Simulation summary

interstitial H in amorphous In-Si oxide (In:Si = 5:1), 155-atom sample no. 3 | HSE06 + transition-state theory with r2SCAN prefactors (remark: a learned potential made the glass; the activation energy is too high, to judge by measurements on In-Ga-Zn oxides) | activation energy of the defect's diffusivity at charge +1, 100 to 400 °C: 1.46 eV | log₁₀(D₀ / cm² s⁻¹) for charge state +1, 100–400 °C: -1.1